{"compound": "benitoite-type BaSi4O9", "method": "r2SCAN+rVV10", "calculated widest gap near the Fermi level [eV]": 4.984, "calculated gap between filled and empty levels [eV]": 4.984}
{"compound": "(100) NbYAsO surface", "space_group": "P4/nmm", "system": "d_slab = 3.9 Å", "method": "HSE06", "calculated band gap [eV]": 0.00}
{"compound": "(010) ordered Hf1.5Zr0.5CN surface", "space_group": "C2/m", "system": "d_slab = 6.5 Å", "method": "r²SCAN", "density of states within about 0.2 eV of the Fermi level [states/eV per atom]": 0.542}
{"compound": "ordered In0.5Ga0.5Se0.75Te0.25", "space_group": "Cm", "method": "r2SCAN+D3(BJ)", "lattice constant a [Å]": 16.77, "lattice constant b [Å]": 3.977, "lattice constant c [Å]": 6.902}